Calculated properties

## Na2In4ICl5 [C2/m]
SCAN results
remark: doubtful: it includes the strain energy of another functional's geometry
NaIn2I3–NaIn2Cl3 mixing energy (Immm endmembers as reference): 5.321 meV per atom